WC run on PdAu (#166), (101̄0) plane strained biaxially by -0.5% finished: density of states within about 0.2 eV of the Fermi level = 0.650 states/eV per atom, mean Fermi velocity = 5.129 10⁵ m/s
GGA-PBEsol run on Sc₂RuAlO₆ (#12), at p = 12 GPa finished: density of states within about 0.2 eV of the Fermi level = 0.312 states/eV per atom
GGA-PBE run on ZrTaTe₄ (#164), -0.75% axial strain in the [112̄0] direction finished: density of states within about 0.2 eV of the Fermi level = 0.548 states/eV per atom
RPBE run on FePtCo₆ (#123) finished: density of states within about 0.2 eV of the Fermi level = 1.125 states/eV per atom, spin polarisation near the Fermi level = -69.42 %, largest spin moment on one atom = 2.582 μB